Computed values

compound  space group  functional  computed energy gap [eV]
orthorhombic DyTi2InGa3  Fmm2  DFT-PBEsol  0.00